Simulation summary

(10-10)-oriented Ba4PdPt3 surface (space group P-3m1); r2SCAN; surface energy σ 0.59 J/m2
(2 0 -1)-oriented NbOCl3 surface (space group Cc); r2SCAN+rVV10; surface energy σ 0.18 J/m2
Zr2InN (space group P63/mmc), (10-10) surface; r2SCAN+rVV10; surface energy σ 2.00 J/m2
Mg2HfNb6O11 (space group P-3m1), (01-11) surface; r2SCAN; surface energy σ 1.93 J/m2